monoclinic HfO2, hafnium-site lanthanum neighboring hafnium-site scandium, charge -1, spin 1/2, about C1 symmetry, nucleus: Hf with 7 O at 2.02 to 2.30 Å, 3.82 Å from the atom with the most spin by HSE06 (remark: this charge is never the stable one; the isotropic part lacks core polarization) → Hf-177 isotropic HFCC 0.78 MHz, ¹⁷⁷Hf anisotropic hyperfine parameter b (A∥ = a + 2b) 2.11 MHz